First-principles data

1. monoclinic HfO$_2$, silicon–niobium defect pair (Si$_\text{Hf}$–Nb$_\text{Hf}$), charge 0, C1 symmetry, atom: the defect's Si, with 4 O as neighbours: r²SCAN Einstein wavenumber ν̃_E in the stiffest direction with the remaining atoms held fixed 625 cm⁻¹, middle principal Einstein frequency of the atom with the rest of the lattice held fixed 600 cm⁻¹, lowest principal Einstein frequency of the atom with the rest of the lattice held fixed 508 cm⁻¹